Calculations on an O atom (bonded to 2 In and 1 Ga; 3.99 Å from the defect) at an O vacancy (charge +2; the missing O was bonded to 4 In; nearest metals In at 2.1 Å, In at 2.5 Å, In at 2.6 Å, In at 2.7 Å and Zn at 3.6 Å) in a-InGaZnO (In:Ga:Zn = 2:1:1) with DFT (r2SCAN) (remark: such values missed their lab check; a learned potential made the glass) yield an electric quadrupole coupling constant C_Q of the O-17 nucleus of 4.86 MHz and an electric field gradient asymmetry parameter of 0.17.

Calculations on the reaction Si(nPr)(OMe)3 → Si(nPr)(OMe)2* + OMe* (Si(nPr)(OMe)3 = trimethoxy(propyl)silane) on hydroxylated monoclinic ZrO2(-111), with 4.5 bridging OH per nm² (1.33 nm² cell, gas at 10 Pa) with transition-state theory on optB88-vdW//r²SCAN+rVV10 (remark: r2SCAN+rVV10 missed its lab check on sticking probabilities; includes a rearrangement of the surface; with estimated vibrations) yield a log k (base 10, k in s⁻¹) for the surface reaction from the adsorbed state at 250 °C of 6.8.

With ωB97M-V//r²SCAN+rVV10, we obtain for the reaction [C2H3O2]* + MoCp2H2 → H* + [C2H3O2]MoH(C5H5)2* (MoCp2H2 = bis(cyclopentadienyl)dihydridomolybdenum) at a full inhibitor layer of acetic acid (bound by AcOH + OH* → C2H3O2* + H2O; 5.4 per nm²) on amorphous Al2O3 film surface with an areal OH density of 7.2/nm² (supercell area of 1.11 nm²) (remark: not checked against measurements; one patch of a glass that a learned potential made; other bonds change too; the reference layer relaxed to a lower form; the slab has a lower form) a reaction energy from the separated reactants to the adsorbed products of 1.16 eV.

With harmonic transition-state theory on RPBE//rev-vdW-DF2, we obtain for the reaction MoCp(CO)* → Mo(CO)* + (Cp)* on Mo(110) a log10 of the reverse rate constant in s⁻¹ at 300 °C, per site at unit coverages of 5.7.

With ωB97X-D3(BJ), we obtain for the reactant adduct in the vapor-phase ligand-exchange step SiCl(CH3)3 + AlCl3 → SiCl2(CH3)2 + Al(CH3)Cl2 (spin-zero state) an Al–C distance (bond formed in the reaction) of 3.75 Å and a Mayer bond order of the Al–C bond formed in the reaction of 0.00.

Calculations on the reaction AlMe2* → AlMe* + Me* (further dissociation; following AlMe3 → AlMe2* + Me*; the grafted Al is bonded to two O of the surface) on bare amorphous InGaZnO4 (surface supercell of 1.16 nm²) with transition-state theory on RPBE//r²SCAN+rVV10 (remark: not checked against measurements; one patch of a glass that a learned potential made) yield a log10(k/s⁻¹) at 100 °C of 9.9, a log10(k/s⁻¹) at 200 °C of 10.5, a log10(k/s⁻¹) at 300 °C of 10.9 and a log10(k/s⁻¹) at 400 °C of 11.2.

Calculations on electron-impact cracking of C2F4 gas to C2F3⁺ + F + 2e⁻ (parent molecule: tetrafluoroethylene) with CCSD(T)//ωB97X-D3(BJ) (remark: a ground state's spin is unsure) yield a thermochemical threshold at 0 K of 15.52 eV.

With DFT (r2SCAN), we obtain for a Zn atom (neighbours O at 1.91, 1.96 and 2.00 Å; H at 1.70 Å; nearest metal Zn at 2.84 Å; 1.7 Å from the defect) at an O vacancy holding two H (charge +2; as one H on metal and a hydroxyl; the missing O was bonded to 1 In and 3 Zn; nearest metals Zn at 1.9 Å, Zn at 2.2 Å, In at 2.3 Å, Zn at 2.8 Å and Zn at 3.1 Å) in amorphous indium zinc oxide with an atomic In:Zn ratio of 1:5 (remark: such values missed their lab check; a learned potential made the glass; the sign means little, as η is near 1) a ⁶⁷Zn quadrupolar coupling constant C_Q of 12.2 MHz and an electric field gradient asymmetry parameter of 0.88.

With DFT (r2SCAN), we obtain for Si-doped tetragonal HfO2 (P42/nmc) with 6.25% of the cation sites substituted (coherent with the (111) plane of the polar phase at +1% biaxial strain, in its own most stable orientation, one SQS supercell (Hf30Si2O64)) (remark: the same calculation in r2SCAN+rVV10 missed its lab check; the tetragonal cell is distorted, and is tetragonal only on average) an energy relative to the polar o-phase (Pca2_1) film of -17.9 meV per formula unit.

Calculations on the band of the antisymmetric deformation of CH3 bonded to Si (2 modes per cell) at the reacting site after the step SiH3CH3(g) → SiH2CH3* + H* (at the two atoms of one dimer (bare Ge and bare Ge)) on Si(001)-(2×1) slab with the remaining surface sites passivated by hydrogen (simulation cell of 2.4 nm²) with rev-vdW-DF2 (remark: not checked against measurements; the product may have lower forms) yield an integrated IR absorption intensity per cell, polarised along the surface normal of 6.0 km/mol.

Calculations on the reaction 1/2 Br2(g) → Br(surface) on Ru(0001) surface carrying 5.3 adsorbed bromine atoms per nm², with no termination before adsorption (cell area 0.76 nm²) with RPBE//r²SCAN+rVV10 (remark: r2SCAN+rVV10 missed its lab check) yield an integral reaction energy at this coverage, averaged from zero coverage of -1.94 eV and an incremental reaction energy, averaged from 4.0 per nm² up to this coverage of -2.01 eV.

Calculations on gaseous Se(OH) (name: hydroxoselenium) with ωB97M-V//ωB97X-D3(BJ) (remark: not checked against measurements) yield a vertical ionization potential of 9.27 eV, an adiabatic ionization potential of 9.13 eV, an EA (vertical) of 1.53 eV, an adiabatic electron affinity of 1.71 eV and a vertical detachment energy of the anion of 1.85 eV.

Calculations on the reaction SiCl3OH* → SiCl2OH* + Cl* on Si-terminated hexagonal MoSi2(10-11) with RPBE//rev-vdW-DF2 (remark: the reactant is unbound in this method, so this means little) yield an activation energy from the adsorbed reactant of 1.12 eV.

With r²SCAN+rVV10, we obtain for the reaction HfCl4 → HfCl3* + Cl* at a full inhibitor layer of (dimethylamino)trimethylsilane (bound by SiMe3(NMe2) + H* → SiC3H9* + C2H7N; 2.8 per nm²) on Cu2O(100) with a bridging OH density of 5.6 nm⁻², as a model of the native oxide on Cu (supercell area of 1.43 nm²) (remark: not checked against measurements; a product has no bond to the surface, and might desorb; a surface atom is drawn up, over an unknown barrier) a reaction energy from the separated reactants to the adsorbed products of -1.09 eV.

Calculations on the •Si≡Si3 defect near the Si2N2O/Si(001) interface (1.0 Å into the Si from interface 2, total charge 0, reaction: Si-H → H in one of that atom's back bonds) with DFT (r2SCAN) (remark: one path at one site in one model; the same calculation in HSE06 missed its lab check) yield a forward barrier height of 1.63 eV, a reverse reaction barrier of 0.23 eV and an energy of reaction (final minus initial state) of 1.39 eV.

Calculations on tris(tert-butoxy)(hydroxy)silane adsorbed on methylated amorphous SiO2 (a model of SiOCH), with 2.8 Si-CH3 and 1.4 OH per nm² (1.45 nm² cell) with r²SCAN+rVV10 (remark: one patch of a glass that a learned potential made; the slab may have a lower form) yield a d(O_ads–H_surf), shortest of 1.70 Å, a d(H_ads–O_surf), shortest of 1.88 Å and a Q_Bader(adsorbate) of 0.03 e.

Calculations on the gas-phase dissociative electron attachment e⁻ + AlMe2(OSiMe3) → AlMe2 + OSiMe3⁻ with B2GP-PLYP-D3(BJ)//ωB97X-D3(BJ) (remark: not checked against measurements) yield a thermochemical threshold at 0 K of 2.98 eV.

With r²SCAN+rVV10, we obtain for the reaction GeCl4 → GeCl3* + Cl* on bare Si0.5Ge0.5(100), with buckled dimers (p(2×2)) (1.22 nm² cell) (remark: this method missed its lab check on barriers; a lower path may exist; one random arrangement of the alloy) an activation barrier relative to the adsorbed state of 0.16 eV and a ΔE_TS (vs. separated reactants) of -0.32 eV.

Calculations on the reaction Y* + 3 HCl(g) + TMEDA(g) → Y vacancy holding 3 H + YCl3(TMEDA)(g) (TMEDA = tetramethylethylenediamine) at a top Y atom (originally bonded to 5 O) on clean bixbyite Y2O3(111) (cell area 1.94 nm²) with ωB97M-V//r²SCAN+rVV10 (remark: not checked against measurements) yield an overall ΔE per removed atom of -2.62 eV.

With unimolecular rate theory on r²SCAN-D4//PBE0-D3(BJ), we obtain for gaseous Al(N(CH3)2)2F (10 Pa in N2 carrier gas at 100 Pa) (remark: the same calculation in ωB97M-V missed its lab check on main-group rates) a log10(total rate constant/s⁻¹) for single-step unimolecular thermal decomposition at 100 °C of -8.7, a log10(total rate constant/s⁻¹) for single-step unimolecular thermal decomposition at 200 °C of -4.0, a log10(total rate constant/s⁻¹) for single-step unimolecular thermal decomposition at 300 °C of -0.9, a log10(total rate constant/s⁻¹) for single-step unimolecular thermal decomposition at 400 °C of 1.3 and a temperature at which the total single-step unimolecular decomposition rate constant reaches 0.01 s⁻¹ of 260 °C.

With LDA on r²SCAN+rVV10 geometries, we obtain for a free-standing cubic (P-43m) HfO2(111) slab with 5 cation layers (at -3% biaxial strain, bare, held to its symmetry) (remark: not checked against measurements; keeps its phase only while its symmetry is held) a surface energy σ (mean of both faces, relative to the equally strained crystal) of 1.16 J m⁻², an E_rel (ref. bulk m-phase, P21/c, at zero strain) of 456.5 meV per cation and a vacuum level step across the film (positive-polarization side minus negative-polarization side) of -0.53 eV.

Calculations on a 5-atom nickel nucleus on the surface of monolayer WSe2 (prior to any reaction with the substrate) with r²SCAN+rVV10 (remark: this method missed its lab check; rests on an intact structure that is metastable against reacting with the surface; the flat form isn't level) yield an energy of the heaped or upright form less the flat-lying form of -0.90 eV.

Calculations on an O atom (bonded to 1 Ga and 3 Zn; 3.74 Å from the defect) at interstitial H (charge +1; as a hydroxyl; nearest metals Zn at 2.5 Å, Zn at 2.6 Å, In at 2.7 Å, In at 2.8 Å and Ga at 2.9 Å) in a-InGaZnO (In:Ga:Zn = 1:1:2) with DFT (r2SCAN) (remark: not checked against measurements; a learned potential made the glass; includes a lasting rearrangement of the glass; without the cell's charged background, about 0.2 eV higher per unit of positive charge; with the core hole its sign may differ) yield an initial-state O 1s core-level binding energy shift relative to the O average in the defect-free film of -0.06 eV and an initial-state ΔBE(O 1s) vs. the same atom without the defect of 0.11 eV.

With DD-PBE0 on HSE06 geometries, we obtain for F on C's site next to a vacancy of Si in 4H-SiC (P63mc) (4H polytype, charge -2, spin 1/2, on the hexagonal site of Si and the quasi-cubic site of C, about C1 symmetry, nucleus: C with 3 Si at 1.79 to 1.80 Å, 3.38 Å from the atom with the most spin) an A_iso(¹³C) of 20.8 MHz, a dipolar part of the ¹³C hyperfine interaction, (A∥ − A_iso)/2 of 5.18 MHz and a ∫(ρ↑ − ρ↓) dV over the atom's Voronoi cell of 0.056 electrons.